First-principles data

[HISS] O vacancy with added NH near the interface of SiO2 on the polar faces of 4H-SiC, 0.7 Å from interface 2 on the amorphous SiO2 side, C-face (000-1) 4H-SiC/SiO2 interface (remark: one site in one model; a metastable level in HSE06; its rebonding leaves an atom further out short of a bond; the same calculation in HSE06 missed its lab check): trap energy E_T − E_V for the -1/-2 transition, with E_V of 4H-SiC = 3.40 eV